Q: What does DFT (PBEsol) give for a freestanding sheet of Hf3SeS5?
A: The ionization energy is 6.12 eV.

Task: estimate the HSE06@PBE result for a (0 0 1)-oriented surface of hafnium germanate (HfGeO4) [I4_1/a, no. 88] (5.3 Å film).
Answer: ionization energy 8.72 eV

Task: estimate the DFT (r2SCAN) result for a (1 0 0)-oriented surface of YSc2InN4 [I-4m2, no. 119] (11.6 Å film).
Answer: ionization energy 3.81 eV

Task: estimate the HSE06@PBE result for a (1 1 0)-oriented surface of cesium strontium chloride (CsSrCl3) [Cmcm, no. 63] (8.3 Å film).
Answer: ionization energy 7.86 eV

Q: What does DFT (PBEsol) give for a (110)-oriented slab of indium arsenide (InAs) (about 9 Å thick)?
A: The ionization energy is 4.91 eV.

Q: What does DFT (PBEsol) give for a (0 1 0)-oriented surface of ordered In0.5Ga0.5N [Pmc2_1, no. 26] (17.5 Å film)?
A: The ionization energy is 5.17 eV.

Task: estimate the r²SCAN+D4 result for a freestanding sheet of antimony telluride (Sb2Te3) [R-3m, no. 166] (3 layers).
Answer: ionization energy 4.57 eV

Task: estimate the DFT (PBEsol) result for a (100) film of Sc3In2N5 (about 9 Å thick ({211} on the underlying cubic axes), with Ga for the outermost Sc).
Answer: ionization energy 4.67 eV

Q: What does DFT (PBEsol) give for a (1 0 0)-oriented surface of yttrium tantalate (YTaO4) [I-4m2, no. 119] (8.0 Å film)?
A: The ionization energy is 6.61 eV.

Q: What does DFT (r2SCAN) give for a freestanding sheet of GeSb2S2Te2 [R3m, no. 160] (2 layers)?
A: The ionization energy is 5.00 eV.

Q: What does PBEsol+D3(BJ) give for the (110) surface of CsKF2 [P4/mmm] (11.4 Å film)?
A: The ionization energy is 5.27 eV.

Q: What does DFT (r2SCAN) give for a (1 1 1)-oriented surface of fluorite-type barium fluoride (14.5 Å film)?
A: The ionization energy is 7.60 eV.